DFT results

[DFT-r2SCAN] SnGa3In2 in C2/c, No. 15: absorption cross section per particle volume (C_abs/V) for a small sphere immersed in water, 400 to 700 nm = 3.9 μm²/μm³, absorption cross section per particle volume (C_abs/V) for a small sphere immersed in water, 700 to 1350 nm = 1.1 μm²/μm³
[DFT-r2SCAN] Cu2LaGe2 in I4/mmm, No. 139: absorption cross section per particle volume (C_abs/V) for a small sphere immersed in water, 400 to 700 nm = 15 μm²/μm³, absorption cross section per particle volume (C_abs/V) for a small sphere immersed in water, 700 to 1350 nm = 7.0 μm²/μm³
[DFT-r2SCAN] Ga2Cu4Hf3 in C2/m, No. 12: absorption cross section per particle volume (C_abs/V) for a small sphere immersed in water, 400 to 700 nm = 18 μm²/μm³, absorption cross section per particle volume (C_abs/V) for a small sphere immersed in water, 700 to 1350 nm = 6.1 μm²/μm³
[DFT-r2SCAN] GaNbSc in P4/nmm, No. 129: absorption cross section per particle volume (C_abs/V) for a small sphere immersed in water, 400 to 700 nm = 16 μm²/μm³, absorption cross section per particle volume (C_abs/V) for a small sphere immersed in water, 700 to 1350 nm = 4.2 μm²/μm³
[r2SCAN+rVV10] Zr6PdCl15 in Im-3m, No. 229: absorption cross section per particle volume (C_abs/V) for a small sphere immersed in water, 400 to 700 nm = 11 μm²/μm³, absorption cross section per particle volume (C_abs/V) for a small sphere immersed in water, 700 to 1350 nm = 5.0 μm²/μm³
[DFT-r2SCAN] MoVNbTa in Imm2, No. 44: absorption cross section per particle volume (C_abs/V) for a small sphere immersed in water, 400 to 700 nm = 11 μm²/μm³, absorption cross section per particle volume (C_abs/V) for a small sphere immersed in water, 700 to 1350 nm = 3.9 μm²/μm³
[DFT-r2SCAN] Ca2BaGe2 in P2_1/m, No. 11: absorption cross section per particle volume (C_abs/V) for a small sphere immersed in water, 400 to 700 nm = 11 μm²/μm³, absorption cross section per particle volume (C_abs/V) for a small sphere immersed in water, 700 to 1350 nm = 2.3 μm²/μm³
[DFT-r2SCAN] Ir2CrTa in P4/mmm, No. 123: absorption cross section per particle volume (C_abs/V) for a small sphere immersed in water, 400 to 700 nm = 7.3 μm²/μm³, absorption cross section per particle volume (C_abs/V) for a small sphere immersed in water, 700 to 1350 nm = 3.8 μm²/μm³